Simulation summary

When a neutral Ge vacancy (site 10 of 10) in Ge10Si5C (P1) (32-atom cell, from the pure elements) is calculated with r²SCAN, the formation energy is 2.55 eV.
We ran PET-OMAD-S (machine-learned potential) on V_{Ti} (q = 0) (site 1 of 5) in Ti12PtIn3 (No. 123) (relative to the pure elements, supercell of 32 atoms) and found that its formation energy is 0.98 eV.
We ran r²SCAN on a neutral Bi interstitial in Cs4Ag2PBi (Amm2) (32-atom cell, from the pure elements) (remark: doubtful) and found that its formation energy is 1.07 eV.
When Cu_{i} (q = 0) in Na4MgSi2Se6 (No. 5) (relative to the pure elements, supercell of 26 atoms) is calculated with HSE06 (remark: doubtful: it includes the strain energy of another functional's geometry), the formation energy is 2.43 eV.
We ran SevenNet-l3i5 (machine-learned potential) on a neutral Zr vacancy (next to 2 S and 4 Se) in ZrSSe (P2/m) (24-atom cell, from the pure elements) (remark: doubtful: it includes the strain energy of another functional's geometry) and found that its formation energy is 6.52 eV.
We ran r²SCAN+SOC on neutral antisite vanadium on the Pd sublattice in VPt4Pd2 (No. 12) (relative to the pure elements, supercell of 28 atoms) (remark: doubtful: it includes the strain energy of another functional's geometry) and found that its formation energy is -0.96 eV.
We ran r²SCAN on Sb_{P} (q = 0) (site 2 of 3) in Ga7P3As2Sb2 (No. 8) (relative to the pure elements, supercell of 42 atoms) and found that its formation energy is 0.53 eV.
We ran GGA-PBEsol on V_{Zr} (q = 0) (8-fold site) in Zr3SiO8 (No. 121) (relative to the pure elements, supercell of 24 atoms) and found that its formation energy is 17.04 eV.
When a neutral H interstitial in TiTaAl4 (Cmcm) (36-atom cell, from the pure elements) is calculated with HSE06 (remark: doubtful: it includes the strain energy of another functional's geometry), the formation energy is 0.61 eV.
When a neutral F interstitial in BaLaNO (Pmc21) (32-atom cell, from the pure elements) is calculated with vdW-DF-C09 (remark: doubtful: it includes the strain energy of another functional's geometry), the formation energy is -4.87 eV.
We ran optB88-vdW on V_{Ti} (q = 0) (site 2 of 4) in WTi8CrC10 (No. 12) (relative to the pure elements, supercell of 40 atoms) (remark: doubtful: it includes the strain energy of another functional's geometry) and found that its formation energy is 8.55 eV.
When a neutral Ag-on-Cu antisite in Ag2Cu (P4/mmm) (24-atom cell, Ag-rich) is calculated with r²SCAN, the formation energy is 0.22 eV.